Calculated properties

FrLiS (space group P4/nmm) was studied in r2SCAN+rVV10, where its shortest Li–S distance equals 2.54 Å and its shortest Fr–S distance equals 3.49 Å. Within r2SCAN+U+rVV10, Fr4CoO4 (space group C2/m) is found to have a shortest Co–O distance of 1.80 Å and a shortest Fr–O distance of 2.93 Å. SrCu2Sb2 (space group P4/nmm) was studied in DFT-r2SCAN, where its unscreened Drude ħω_p equals 4.70 eV, its unscreened plasma energy (minimum over polarisation directions) equals 2.50 eV, its lowest-energy plasmon equals 13.43 eV, its percentage of solar radiation absorbed by an opaque slab equals 49 %, its visible light transmittance of a 10 nm film equals 34 % and its bandwidth of hyperbolic dispersion equals 0.54 eV. Within r2SCAN+U, KBa2V2F11 (space group C2/m) is found to have a 2p orbital population per F atom (occupied states) of 5.7 and a mean energy of the filled fluorine 2p states measured from the valence band edge of -4.69 eV. TaNi2Se6 (space group C2/m) was studied in r2SCAN+rVV10, where its mean Ni Bader volume equals 10.4 Å^3, its mean Ta Bader volume equals 13.2 Å^3 and its mean Se Bader volume equals 25.1 Å^3. Within DFT-r2SCAN, SrCu2Ga3 (space group Cmcm) is found to have a shortest Cu–Ga distance of 2.46 Å and a shortest Sr–Ga distance of 3.27 Å. Within DFT-r2SCAN, Ta2Pd3Pt4 (space group C2/m) is found to have an electric field gradient Vzz at Ta of 7.48 ×10²¹ V/m², a Ta quadrupolar asymmetry parameter ηQ of 1, a modulus of the tantalum nuclear quadrupole coupling e²Qq/h of 573 MHz and a highest nuclear quadrupole resonance frequency of tantalum of 110 MHz. Within DFT-r2SCAN, ZrCo4Zn8 (space group I4/mmm) is found to have a heat of formation of -0.13 eV per atom. Within DFT-r2SCAN, Sr2BiVO6 (space group Cmc21) is found to have an elastic tensor component C44 of 28.9 GPa, an elastic tensor component C55 of 26.6 GPa and an elastic tensor component C66 of 12.4 GPa. Sr3Au4Sb4 (space group Immm) was studied in r2SCAN+rVV10, where its spectral reflectance R(λ) at 450 nm equals 43 %, its spectral reflectance R(λ) at 550 nm equals 44 %, its spectral reflectance R(λ) at 633 nm equals 44 % and its spectral reflectance R(λ) at 650 nm equals 44 %. Within DFT-r2SCAN, TaCrMn (space group Imma) is found to have a nearest-neighbour Cr–Cr distance of 2.41 Å, a shortest Cr–Mn distance of 2.44 Å and a shortest Ta–Cr distance of 2.84 Å. C13H14N2O3S (space group P-1) was studied in r2SCAN+rVV10, where its electric field gradient Vzz at S equals 21.0 ×10²¹ V/m², its S quadrupolar asymmetry parameter ηQ equals 0.58, its modulus of the sulfur nuclear quadrupole coupling e²Qq/h equals 35.3 MHz and its highest nuclear quadrupole resonance frequency of sulfur equals 18.6 MHz.